Calculated properties

PBEsol predicts that F atom adsorption on the (111) surface of Cu (copper) (Fm-3m) ((557) vicinal, no reconstruction, ⟨110⟩/{100} steps, terrace width 12.4 Å, F at step sites 7.6 Å apart along the edge, coordination: 2 Cu_edge) (remark: not checked against measurements) has an energy relative to the most stable terrace site of -0.39 eV.